{"compound": "MeOH adsorbed on Ir(111), with a quarter layer of O in fcc hollows (2×2)", "system": "associative (non-dissociative) adsorption at 0.98 nm⁻²", "method": "r²SCAN+rVV10", "adsorbate net charge from Bader analysis [e]": 0.12, "change in surface work function due to the adsorbate [eV]": -0.88}